Calculated properties

monolayer CuInP2S6 in the CuInP2S6-type structure, under -1% biaxial strain, relaxed from a polar initial structure, polarization up; DFT-LDA (remark: not checked against measurements); lattice constant: 5.926 Å; thickness between its outer atomic planes: 3.34 Å; out-of-plane 2D polarization (positive upward): 3.500 pC/m; electrostatic potential step (vacuum above minus below): 0.396 V; mean in-plane 2D stress (positive if tensile): -1.10 N/m
amorphous InZnO_x (In/Zn = 2/1), In atom (bonded to 5 O; 3.70 Å from the defect) at interstitial H (charge -1; as a hydroxyl; nearest metals Zn at 2.6 Å, In at 2.7 Å, In at 2.8 Å, Zn at 2.9 Å and In at 3.1 Å); LAK on r²SCAN geometries (remark: such values missed their lab check, which had only other elements; a learned potential made the glass; it may ionize in a larger cell; metals trap two of the electrons, and in HSE06 such forms are almost never as stable as charge +1); quadrupole coupling C_Q of ¹¹⁵In: 231 MHz
low-cristobalite SiO2(101) with 4.9 single silanol groups per square nanometre, reaction O-SiH(NMe2)2* + H → O-Si(NMe2)2* + H2 (hydrogen abstraction by a radical; following O-H* + SiH(NMe2)3 → O-SiH(NMe2)2* + HNMe2; the grafted Si is bonded to one O of the surface), 1.63 nm² surface cell; rev-vdW-DF2//r²SCAN+rVV10 (remark: not checked against measurements); adsorption energy before reaction (negative if bound): -0.06 eV; reaction energy (from the separated reactants to the separated products): -0.68 eV; reaction energy (from the separated reactants to the adsorbed products, before desorption): -0.73 eV; desorption energy of the gaseous product: 0.05 eV
(0001)-oriented SiC (4H polytype) with one OH bonded to each uppermost silicon atom, band of the antisymmetric deformation of CH3 bonded to Si (6 modes per cell) at the reacting site after the step O-H* + SiMe3(NMe2) → O-SiMe3* + HNMe2, cell area 1.0 nm²; DFT (PBEsol) (remark: not checked against measurements; an idealized termination; the product may have lower forms); infrared intensity (per cell, field normal to the surface): 7.9 km/mol